First-principles data

| crystal | space group | system | theory | remark | energy of substitution [eV] |
|---|---|---|---|---|---|
| rhombohedral CrSiTe3 (chromium silicon telluride) | R-3 | Sb replacing Si, 1 out of 6 | rev-vdW-DF2 | - | 0.46 |
| rhombohedral Ga3Al4P7 | R3m | Pb replacing Ga (site 3 of 3), 1 out of 9 | r²SCAN+rVV10 | doubtful: it includes the strain energy of another functional's geometry | 2.41 |
| trigonal ordered In0.75Ga0.25Se0.75S0.25 | P3m1 | Sb replacing S, 1 in every 4, with -3% equibiaxial strain parallel to (0001) in the ordered crystal's frame | MACE-MPA-0 (machine-learned potential) | doubtful: it includes the strain energy of another functional's geometry | 1.64 |
| Mo4S6SeTe | P3m1 | P substituting for S (site 5 of 6), 1 in 18 | PBE+D3(BJ) | - | 1.64 |